Calculated properties

At the LAK on r2SCAN geometries level, an O atom (bonded to 2 In and 2 Zn; 3.91 Å from the defect) at an O vacancy holding one H (charge +1; as H on metal; the missing O was bonded to 1 In and 3 Zn; nearest metals Zn at 2.0 Å, Zn at 2.0 Å, In at 2.4 Å, Zn at 2.4 Å and Zn at 3.2 Å) in a-In-Zn-O (cation ratio In:Zn = 1:3) (remark: such values missed their lab check; a learned potential made the glass) shows a quadrupole coupling C_Q of ¹⁷O of 3.34 MHz.
At the DFT (r2SCAN) level, an O atom (bonded to 3 In; 3.63 Å from the defect) at interstitial H (charge +1; as a hydroxyl; nearest metals Ga at 2.5 Å, Ga at 2.6 Å, In at 2.7 Å, In at 2.8 Å and In at 2.9 Å) in a-In-Ga-O (cation ratio In:Ga = 2:1) (remark: such values missed their lab check; a learned potential made the glass) shows a quadrupole coupling C_Q of ¹⁷O of 4.36 MHz and a field-gradient asymmetry η of 0.41.
At the LAK on r2SCAN geometries level, an O atom (bonded to 1 Ga and 2 Zn; 2.60 Å from the defect) at interstitial H (charge -1; as H on metal; nearest metals Zn at 1.6 Å, In at 1.8 Å, Ga at 2.5 Å, Zn at 3.0 Å and In at 3.2 Å) in a-InGaZnO4 model prepared by cooling at 270 K/ps (remark: such values missed their lab check; a learned potential made the glass; usually not the lowest form at this charge) shows a quadrupole coupling C_Q of ¹⁷O of 4.59 MHz.
At the DFT (r2SCAN) level, an O atom (bonded to 2 In and 2 Zn at 1.94 to 2.22 Å) in amorphous multicomponent oxide with In, Ga and Zn cations in a mole ratio of 4:2:3 (defect-free, melt-quenched sample 3) (remark: such values missed their lab check; a learned potential made the glass) shows a quadrupole coupling C_Q of ¹⁷O of -1.60 MHz and a field-gradient asymmetry η of 0.65.
According to LAK on r2SCAN geometries, an O atom (bonded to 1 Ga and 3 Zn at 1.87 to 2.38 Å) in amorphous multicomponent oxide with In, Ga and Zn cations in a mole ratio of 1:1:2 (defect-free, melt-quenched sample 5) (remark: such values missed their lab check; a learned potential made the glass) has a quadrupole coupling C_Q of ¹⁷O of 3.38 MHz.
According to DFT (r2SCAN), an O atom (bonded to 3 In and 1 Zn at 2.00 to 2.16 Å) in amorphous multicomponent oxide with In, Ga and Zn cations in a mole ratio of 5:1:3 (defect-free, melt-quenched sample 1) (remark: such values missed their lab check; a learned potential made the glass) has a quadrupole coupling C_Q of ¹⁷O of -1.33 MHz and a field-gradient asymmetry η of 0.16.
According to r2SCAN with semicore states, an O atom (bonded to 2 In and 2 Ga at 1.85 to 2.36 Å) in a-In-Ga-O (cation ratio In:Ga = 1:1) (defect-free, melt-quenched sample 1) (remark: such values missed their lab check; a learned potential made the glass) has a quadrupole coupling C_Q of ¹⁷O of 2.82 MHz.
According to r2SCAN with semicore states, an O atom (bonded to 4 In at 2.08 to 2.39 Å) in In2O3 (amorphous) (defect-free, melt-quenched sample 1) (remark: such values missed their lab check; a learned potential made the glass) has a quadrupole coupling C_Q of ¹⁷O of 1.99 MHz.
According to LAK on r2SCAN geometries, an O atom (bonded to 2 In and 1 Zn; to 3 In and 1 Zn without the defect; 3.42 Å from the defect) at interstitial H (charge -1; as a hydroxyl; nearest metals Ga at 2.5 Å, In at 2.8 Å, Zn at 2.8 Å, Zn at 3.2 Å and Ga at 3.3 Å) in amorphous multicomponent oxide with In, Ga and Zn cations in a mole ratio of 3:1:2 (remark: such values missed their lab check; a learned potential made the glass; it may ionize in a larger cell; metals trap two of the electrons, and in HSE06 such forms are almost never as stable as charge +1) has a quadrupole coupling C_Q of ¹⁷O of 4.50 MHz.
At the LAK on r2SCAN geometries level, an O atom (bonded to 3 In and 1 Zn; 3.69 Å from the defect) at interstitial H (charge +1; as a hydroxyl; nearest metals Zn at 2.2 Å, In at 2.6 Å, In at 2.7 Å, In at 2.8 Å and In at 2.9 Å) in amorphous multicomponent oxide with In, Ga and Zn cations in a mole ratio of 10:1:1 (remark: such values missed their lab check; a learned potential made the glass; the sign means little, as η is near 1) shows a quadrupole coupling C_Q of ¹⁷O of 2.85 MHz.
At the HSE06 on r2SCAN geometries level, an O atom (bonded to 3 In; 2.43 Å from the defect) at an O vacancy holding two H (charge 0; as two H on metals; the missing O was bonded to 2 In and 2 Zn; nearest metals In at 2.1 Å, Zn at 2.2 Å, Zn at 2.3 Å, In at 2.3 Å and Zn at 3.3 Å) in a-In-Zn-O (cation ratio In:Zn = 2:1) (remark: such values missed their lab check; a learned potential made the glass) shows a quadrupole coupling C_Q of ¹⁷O of 4.51 MHz.
At the DFT (r2SCAN) level, an O atom (bonded to 2 In and 2 Ga; 3.50 Å from the defect) at interstitial H (charge -1; as a hydroxyl; nearest metals Ga at 2.5 Å, Ga at 2.6 Å, Ga at 2.6 Å, In at 2.9 Å and In at 2.9 Å) in amorphous multicomponent oxide with In, Ga and Zn cations in a mole ratio of 2:3:1 (remark: such values missed their lab check; a learned potential made the glass; it may ionize in a larger cell; metals trap two of the electrons, and in HSE06 such forms are almost never as stable as charge +1) shows a quadrupole coupling C_Q of ¹⁷O of -2.66 MHz and a field-gradient asymmetry η of 0.61.
At the LAK on r2SCAN geometries level, an O atom (bonded to 1 Ga and 3 Zn at 1.84 to 2.10 Å) in amorphous multicomponent oxide with In, Ga and Zn cations in a mole ratio of 1:3:2 (defect-free, melt-quenched sample 4) (remark: such values missed their lab check; a learned potential made the glass) shows a quadrupole coupling C_Q of ¹⁷O of -1.61 MHz.
At the HSE06 on r2SCAN geometries level, an O atom (bonded to 3 Zn; 3.22 Å from the defect) at an O vacancy (charge 0; the missing O was bonded to 1 In, 1 Ga and 2 Zn; nearest metals Zn at 1.7 Å, In at 1.7 Å, Ga at 2.0 Å, Zn at 2.4 Å and Zn at 3.5 Å) in amorphous multicomponent oxide with In, Ga and Zn cations in a mole ratio of 2:1:3 (remark: such values missed their lab check; a learned potential made the glass; it may ionize in a larger cell; includes a lasting rearrangement of the glass) shows a quadrupole coupling C_Q of ¹⁷O of 3.14 MHz.
According to DFT (r2SCAN), an O atom (bonded to 3 Zn at 1.83 to 1.96 Å) in amorphous multicomponent oxide with In, Ga and Zn cations in a mole ratio of 1:3:6 (defect-free, melt-quenched sample 1) (remark: such values missed their lab check; a learned potential made the glass) has a quadrupole coupling C_Q of ¹⁷O of 4.37 MHz and a field-gradient asymmetry η of 0.77.
According to LAK on r2SCAN geometries, an O atom (bonded to 3 In and 1 Zn; 2.65 Å from the defect) at interstitial H (charge +1; as a hydroxyl; nearest metals Zn at 2.3 Å, In at 2.6 Å, In at 2.7 Å, In at 2.9 Å and In at 2.9 Å) in amorphous multicomponent oxide with In, Ga and Zn cations in a mole ratio of 2:1:1 (remark: such values missed their lab check; a learned potential made the glass) has a quadrupole coupling C_Q of ¹⁷O of -1.90 MHz.